r2SCAN predicts that Y at the Hf position in hafnia (HfO2) [Pca21, orthorhombic] (μ_tot(q = 0) = 1 μB, μ_tot(q = -1) = 0 μB) (remark: the same atoms are lower as another defect; from an extrapolated curve; such values missed their lab check) has a lattice relaxation energy in charge state 0, starting from the relaxed structure of charge state -1 of 0.76 eV and a HR factor, q = 0, starting at the q = -1 geometry of 27.